DFT results

rhombohedral CdZn3O4 in R3m | mBJ | electron effective mass: 0.33 electron masses
tetragonal NiGaGe in P4/nmm | MACE-MPA-0 (machine-learned potential) | bulk modulus: 96 GPa